Simulation summary

1. NdRhIn2 (Cmcm): PBEsol density 9.03 g/cc, E_hull (compound itself excluded from the hull) -19 meV atom⁻¹, total density of states (TDOS) at E_F 0.57 per eV per atom
2. TaNiTe5 (Cmcm): r2SCAN+rVV10 density 7.80 g/cc, E_hull (compound itself excluded from the hull) -21 meV atom⁻¹, cohesive energy E_c 4.01 eV atom⁻¹, total density of states (TDOS) at E_F 0.27 per eV per atom
3. Ba3PbF8 (I4/mmm): r2SCAN density 5.57 g/cc, E_hull (compound itself excluded from the hull) 4 meV atom⁻¹, cohesive energy E_c 5.08 eV atom⁻¹
4. CaAg2Te2 (P-3m1): r2SCAN density 6.15 g/cc, E_hull (compound itself excluded from the hull) 16 meV atom⁻¹, cohesive energy E_c 3.29 eV atom⁻¹
5. PdAuO2 (P2/m): r2SCAN+rVV10 density 10.53 g/cc, E_hull (compound itself excluded from the hull) 76 meV atom⁻¹, cohesive energy E_c 3.79 eV atom⁻¹, total density of states (TDOS) at E_F 0.05 per eV per atom
6. TiFe5 (P-3m1): r2SCAN density 7.44 g/cc, E_hull (compound itself excluded from the hull) 28 meV atom⁻¹, cohesive energy E_c 4.75 eV atom⁻¹, total density of states (TDOS) at E_F 0.80 per eV per atom
7. Ge3TeSe2 (P3m1): rev-vdW-DF2 density 5.69 g/cc, E_hull (compound itself excluded from the hull) 8 meV atom⁻¹
8. tantalum digermanide (P6_222): r2SCAN density 11.26 g/cc, cohesive energy E_c 5.44 eV atom⁻¹, total density of states (TDOS) at E_F 0.39 per eV per atom; vs observed: density = 11.392 g/cm³ (CrSi2 type, X-ray density)